Within r²SCAN, B substituting for Si at the Σ3 (111)[1-10] symmetric tilt grain boundary in diamond-cubic Si (q = 0, 1 solute atom per 1.16 nm²) (remark: not checked against measurements; a carrier is delocalized, so it depends on the cell's size) is found to have a segregation energy at the most stable site, relative to a substitutional site in bulk Si (negative = favorable segregation) of 0.00 eV.